Calculated properties

tetragonal Pt2AgGa in No. 140
functional: r²SCAN
crystal density: 15.25 g/cm^3
decomposition energy ΔE_d (compound minus competing phases): 80 meV atom⁻¹
cohesive energy: 4.62 eV atom⁻¹
D(E_F): 0.20 per eV per atom

tetragonal Ca2Tl5Sb in No. 123
functional: r²SCAN
E_f: -0.35 eV atom⁻¹

rhombohedral Li4Ir2PdPt2 in No. 166
functional: r²SCAN+rVV10
crystal density: 12.39 g/cm^3
decomposition energy ΔE_d (compound minus competing phases): 85 meV atom⁻¹
cohesive energy: 4.59 eV atom⁻¹
D(E_F): 0.55 per eV per atom

cubic Tl4Al3Ge3O12Cl in No. 218
functional: Slack's formula on r²SCAN's elastic constants
lattice thermal conductivity at room temperature from the Slack model: 0.6 W/m·K

hexagonal YTi3B2 in No. 191
functional: PBEsol
remark: the magnetic order is undecided
maximum atomic magnetic moment μ_max: 0.08 μ_B
net magnetization: 0.06 T
absolute DOS spin polarization at E_F: 10 %
energy gain of the FM state over the most stable alternative spin configuration: 1 meV per magnetic atom

sulvanite-type Cu3TaS4 in P-43m
functional: r²SCAN with independent particles and HSE06's gap, at 589 nm
Δn at 589 nm (for hν < direct E_g): 0.000
refractive index n at 589 nm (below the direct band gap): 2.62

Mg3AuGa5 in P-62m
functional: r²SCAN
spectral width of the hyperbolic region: 0.00 eV
metric chroma (C*): 2
L* value: 87
a*: 2
CIELAB yellow-blue coordinate b*: 0.00
minimum plasma energy over polarizations: 5.96 eV

tetragonal ThSbTe in No. 129
functional: r²SCAN
resistivity ρ at 300 K: 30.4 μΩ-cm

ZrTe in P63/mmc
functional: r²SCAN+rVV10, from the optical spectrum
intraband plasma frequency: 2.33 eV

orthorhombic LiGe2N3 in No. 36
functional: r²SCAN+rVV10
crystal density: 4.90 g/cm^3
decomposition energy ΔE_d (compound minus competing phases): -136 meV atom⁻¹
cohesive energy: 4.53 eV atom⁻¹

tetragonal Pb2PaO4Cl in No. 123
functional: r²SCAN+rVV10
volume per atom: 16.9 Å3/atom

trigonal Mg2PbP2 in No. 164
functional: r²SCAN, of the electrons alone, at long wavelengths
birefringence: 0.099
refr. index: 3.598